Calculated properties

With PET-OMat-S (machine-learned potential), we obtain for the (001) surface of rock-salt SnSe (Fm-3m) (15.0 Å film) a surface energy of 0.14 J/m². With SCAN, we obtain for an As substitutional on Se (site 2 of 3) in a sheet of Sb2Se3 (antimony(III) selenide) (doped with 16.7% arsenic) (remark: doubtful) an E_vac − EF of 5.13 eV. With PBEsol, we obtain for the (100) YFe2Si2 surface (No. 139) (3.9 Å thick film) (remark: doubtful) a DOS near EF (about ±0.2 eV) of 1.403 states/eV per atom. Calculations on a Mn substitutional on W in W2B (ditungsten boride) (No. 140) (substituted fraction x = 1/16) with PBEsol yield a lattice parameter a of 5.522 angstrom, a c of 4.717 angstrom, an average bond length at the dopant site (15 nearest neighbors) of 2.711 angstrom and a ΔV/V (per-atom volumes) of -1.462 %. With LDA, we obtain for the (001) B1 lead(II) telluride surface (9.6 Å thick film) an ionization potential of 4.73 eV. In the lab, PbTe (Fm-3m) shows an ionisation energy of 5 eV (photoemission threshold). Calculations on the (11-20) ordered Mg0.5Zn0.5O surface (No. 160) (8.2 Å thick film) with LDA yield an ionization potential of 5.95 eV. With GFN1-xTB (tight binding), we obtain for the neutral Li interstitial in NbWS4 (No. 187) (24 atoms/cell) a DOS near EF (about ±0.4 eV) of 0.397 states/eV per atom. With r2SCAN, we obtain for a neutral N-site vacancy (next to 1 Ga) in Sr6AlGaN6 (No. 174) (28 atoms/cell) an average outward displacement of the defect's nearest neighbors of -0.079 angstrom and a largest displacement magnitude among host-lattice atoms of 0.275 angstrom.